compound  space group  case  theory  remark  relaxation volume ΔV_rel [Å³]
MoSi2  I4/mmm  interstitial Cl, most stable site, Cl next to 2 Mo and 6 Si  r2SCAN meta-GGA  rough, from a coarse k-mesh  25.1